Simulation summary

According to r²SCAN-D4/SMD//B3LYP-D4, the aqueous cleavage of the Si-Si bond of Si(SiH3)F2-SiH3 (a cluster model of silicon) by water (6 further explicit waters, in pure water, associative path) (remark: this method missed its lab check; in ωB97M-V/SMD it lies below a neighboring minimum, so is no barrier from that side) has a relative free energy of TS3 (2 H transfers, 25 °C, isolated reactants = 0) of 49.9 kJ mol⁻¹.
According to LC-ωPBE-D3(BJ)/SMD//B3LYP-D4, cleavage of the Si–O bond of Si(CH3)2(OH)–OSiH3, a molecular model of a low-κ organosilicate dielectric, by HF together with HCl in water (associative mechanism, 3 additional explicit waters, preformed etchant complex at 1 mol/L) (remark: this method missed its lab check; in ωB97M-V/SMD it lies below a neighboring minimum, so is no barrier from that side) has a relative Gibbs energy of TS3 (Si-O scission and H transfer, 25 °C, separated reactants = 0) of 58.0 kJ mol⁻¹.
At the PBE0-D3(BJ)/SMD//B3LYP-D4 level, the attack of aqueous F⁻, accompanied by NH4⁺, on SiGe (modeled by the GeH3-SiH3 cluster) with rupture of the Ge–Si bond (1 M pre-complexed etchant, +3 explicit H2O, direct reaction, no adduct formed) (remark: this method missed its lab check; in ωB97M-V/SMD it lies below a neighboring minimum, so is no barrier from that side) shows a free energy of the third activated complex (H transfer) relative to the sum of the individual reactant free energies at 25 °C of 157.0 kJ mol⁻¹.
According to r²SCAN-D4/SMD//B3LYP-D4, the reaction in water of the OH⁻ anion with the silicon nitride model compound Si(NH2)2(OH)-NHSiH3 to break the Si–N bond (6 additional explicit water molecules, 1 M etchant, associative mechanism) (remark: this method missed its lab check; in ωB97M-V/SMD it lies below a neighboring minimum, so is no barrier from that side) has a free energy of the third activated complex (H transfer) relative to the sum of the individual reactant free energies at 25 °C of -11.8 kJ mol⁻¹.
According to ωB97M-V/SMD//B3LYP-D4, the aqueous cleavage of the Zr-O bond of Zr(OH)3-OSi(OH)3 (a cluster model of a silicate of Zr) by H3PO4 (3 further explicit waters, etchant at 1 mol/L, a path on which the metal first binds the new group) (remark: this method missed its lab check; includes the metal's uptake of water; the metal may hold too few waters; forms with a further bridge, which can be much lower, were left out) has a ΔG(TS3, Zr–O cleavage) vs. separated reactants at 25 °C of -34.2 kJ mol⁻¹ and a Gibbs energy ΔG of the post-reactive complex relative to the reactants at infinite separation (25 °C) of -60.5 kJ mol⁻¹.
At the ωB97M-V/C-PCM//B3LYP-D4 level, Si-O bond breaking by H2O in the water-solvated Si(OH)2F-OSi(OH)3 cluster model of SiO2 (cluster-continuum, 1 added explicit waters, pure H2O, addition–elimination via an adduct) (remark: this method missed its lab check; in ωB97M-V/SMD it lies below a neighboring minimum, so is no barrier from that side) shows a ΔG(TS3, Si–O cleavage) vs. separated reactants at 25 °C of 49.4 kJ mol⁻¹.
According to ωB97M-V/C-PCM//B3LYP-D4, the aqueous cleavage of the Si-O bond of Si(OH)3-OSi(CH3)3 (a cluster model of a silylated oxide or low-k film) by water (helped by H3PO4) (3 further explicit waters, etchant at 1 mol/L, associative path) (remark: this method missed its lab check; in ωB97M-V/SMD it lies below a neighboring minimum, so is no barrier from that side) has a ΔG(TS3, Si–O cleavage) vs. separated reactants at 25 °C of 87.2 kJ mol⁻¹.
At the PBE0-D3(BJ)/SMD//B3LYP-D4 level, the aqueous cleavage of the Si-O bond of SiF3-OSi(OH)3 (a cluster model of SiO2) by H3PO4 (1 further explicit water, etchant at 1 mol/L, associative path) (remark: this method missed its lab check; in ωB97M-V/SMD it lies below a neighboring minimum, so is no barrier from that side) shows a free energy of the third activated complex (H transfer) relative to the sum of the individual reactant free energies at 25 °C of 31.2 kJ mol⁻¹.